At the transition-state theory on HSE06-D3(BJ)//r²SCAN+rVV10 level, the reaction O-H* + Ta(NMe2)5 → O-Ta(NMe2)4* + HNMe2 (Ta(NMe2)5 = pentakis(dimethylamido)tantalum) at a full inhibitor layer of acetic acid (bound by AcOH + OH* → C2H3O2* + H2O; 0.7 per nm²) on methylated a-SiO$_2$ (SiOCH model) with 2.8 Si-CH$_3$ and 1.4 OH per nm² (1.45 nm² cell, gas at 10 Pa) (remark: not checked against measurements; one patch of a glass that a learned potential made; the slab may have a lower form; with estimated vibrations) shows a Arrhenius activation energy of the reaction from the adsorbed state (250 °C) of 0.89 eV, a log10 of the rate constant of the reaction from the adsorbed state in s⁻¹ (250 °C) of 5.3, a log10 of the reverse rate constant in s⁻¹ (250 °C) of 4.0 and a log10 of the reaction probability per collision (250 °C) of -8.0. At the transition-state theory on rev-vdW-DF2//r²SCAN+rVV10 level, the reaction HfCl4 → HfCl3* + Cl* at a full inhibitor layer of 3-hexyne (bound by hexyne → C6H9* + ½ H2; 3.2 per nm²), less one molecule per cell, on bare Ru(0001) slab (1.57 nm² cell, gas at 10 Pa) (remark: not checked against measurements; from a constrained structure, not a true saddle; the top may be a constrained point on the way into the layer; with estimated vibrations) shows a Arrhenius activation energy of the reaction from the adsorbed state (250 °C) of 0.39 eV, a log10 of the rate constant of the reaction from the adsorbed state in s⁻¹ (250 °C) of 9.2, a log10 of the reverse rate constant in s⁻¹ (250 °C) of 3.4 and a log10 of the forward rate per site in s⁻¹, ignoring the reverse reaction (250 °C) of -0.8. At the transition-state theory on r²SCAN+rVV10 level, the reaction Hf(MeCp)2Me2 → C14H19Hf* + H* (by C-H scission; Hf(MeCp)2Me2 = dimethylbis(methylcyclopentadienyl)hafnium) at a full inhibitor layer of aniline (bound by aniline → C6H6N* + ½ H2; 2.0 per nm²), less one molecule per cell, on bare W(110) slab (1.48 nm² cell, gas at 10 Pa) (remark: not checked against measurements; an unconfirmed saddle; with estimated vibrations) shows a Arrhenius activation energy of the reaction from the adsorbed state (250 °C) of 0.27 eV, a log10 of the prefactor of the reaction from the adsorbed state in s⁻¹ (250 °C) of 13.1, a log10 of the rate constant of the reaction from the adsorbed state in s⁻¹ (250 °C) of 10.5, a log10 of the reverse rate constant in s⁻¹ (250 °C) of 0.0 and a log10 of the reaction probability per collision (250 °C) of 0.0. At the transition-state theory on HSE06-D3(BJ)//r²SCAN+rVV10 level, the reaction [C5H7O2]* + WCl5 → Cl* + [C5H7O2]WCl4 at a full inhibitor layer of acetylacetone (enol) (bound by Hacac + NH2* → C5H7O2* + NH3; 3.4 per nm²) on amorphous Si$_3$N$_4$ film surface with NH$_2$ and NH site densities of 4.3 and 4.3 nm⁻², respectively (1.16 nm² cell, gas at 10 Pa) (remark: not checked against measurements; a higher saddle may lie on the way; from a constrained structure, not a true saddle; its edge-sharing tetrahedra may be unusually reactive; one patch of a glass that a learned potential made; the slab has a lower form; with estimated vibrations) shows a Arrhenius activation energy of the reaction from the adsorbed state (400 °C) of 4.46 eV, a log10 of the rate constant of the reaction from the adsorbed state in s⁻¹ (400 °C) of -20.1, a log10 of the reverse rate constant in s⁻¹ (400 °C) of -6.7 and a log10 of the reaction probability per collision (400 °C) of -26.7.